Ti3Ga [Pm-3n] by r2SCAN+D3(BJ) -> density of states within about 0.4 eV of the Fermi energy 1.222 states/eV per atom
Au8Cu3 [C2/m] by HSE -> density of states within about 0.4 eV of the Fermi energy 0.239 states/eV per atom